Simulation summary

HSE12s run on KGdTe4 (P4/nbm), (100) face, t_film = 10.1 Å finished: net magnetization = 1.17 μB per atom
r²SCAN run on Co3Si (Pm-3m), (111) surface, 11.9 Å film finished: net magnetization = 0.98 μB per atom
r²SCAN+rVV10 run on MnIr2Al3 (P4/mmm) finished: net magnetization = 0.45 μB per atom
PBEsol+SOC run on UPS (P4/nmm), (100) face, t_film = 5.6 Å finished: net magnetization = 0.57 μB per atom
HSE12s run on CaFe2Si2 (I4/mmm) finished: net magnetization = 1.13 μB per atom
PBEsol run on Ru5Ni3 (P3m1), (11-20) surface, 5.3 Å film finished: net magnetization = 0.17 μB per atom
r²SCAN run on Ni2AuZn, (100) surface slab, thickness t ≈ 8 Å (ordered-cell indices), Ag substitution at the outermost Au sites (remark: doubtful: the cells may differ in a second way, such as a distortion that only some of them made, so their differences needn't come from the stated change) finished: net magnetization = 0.18 μB per atom
PBEsol run on Ni4Cu3 (I4/mmm), (100) surface, 6.2 Å film finished: net magnetization = 0.31 μB per atom
AM05 run on CoPtCu3 (Cm) finished: net magnetization = 0.32 μB per atom
PBEsol run on NiFe, (110) surface slab, roughly 9 Å in thickness, corresponding to a {100} face of the cubic parent finished: net magnetization = 1.67 μB per atom
LDA run on Co5Pd2 (C2/m), (100) face, t_film = 8.4 Å finished: net magnetization = 1.33 μB per atom
HSE06 run on Co2PdNi3 (C2/m), (100) face, t_film = 8.2 Å finished: net magnetization = 1.20 μB per atom
r²SCAN run on CoPt3Ni3, (010) surface slab, thickness t ≈ 7 Å (ordered-cell indices), Ru substitution at the outermost Pt sites finished: net magnetization = 0.91 μB per atom
r²SCAN run on TiPd3Zn2 (P4/mmm) finished: net magnetization = 0.13 μB per atom
SOGGA11 run on BaSrMn2F12 (R-3m) finished: net magnetization = 0.38 μB per atom
WC run on Fe5Si3 (Im-3m) finished: net magnetization = 0.47 μB per atom; vs measured: Fe5Si3 (D8_8 (Mn5Si3 type), P63/mcm): saturation moment per atom 0.606 μB (0 K)